Computed values

crystal; case; method; remark; C_Q (e²qQ/h) of ⁷¹Ga [MHz]
amorphous InGaZnO4 of low density (5.24 g/cm³); "Ga atom (bonded to 4 O; 3.98 Å from the defect) at an O vacancy holding one H (charge -1; as H on metal; the missing O was bonded to 2 In and 2 Zn; nearest metals In at 1.7 Å, Zn at 1.8 Å, In at 2.1 Å, Zn at 2.3 Å and Ga at 3.4 Å)"; LAK on r2SCAN geometries; "such values missed their lab check; a learned potential made the glass; it may ionize in a larger cell; metals trap two of the electrons, and in HSE06 such forms are almost never as stable as charge +1"; 5.4